First-principles data

Compound  Case  Method  Remark  Initial-state Ga 1s binding-energy shift (relative to its element's mean in the defect-free film) [eV]  Initial-state Ga 1s binding-energy shift (relative to the same atom without the defect) [eV]
InGaZnO4 in a low-density amorphous state at 4.75 g/cm³  Ga atom (bonded to 4 O; 3.45 Å from the defect) at interstitial H (charge -1; as H on metal; nearest metals Ga at 1.6 Å, In at 2.9 Å, Zn at 2.9 Å, In at 3.1 Å and Zn at 3.1 Å)  DFT-r2SCAN  not checked against measurements; a learned potential made the glass; the structure isn't a minimum in HSE06; usually not the lowest form at this charge; includes a lasting rearrangement of the glass; without the cell's charged background, about 0.2 eV higher per unit of positive charge; with the core hole its sign may differ  0.04  -0.23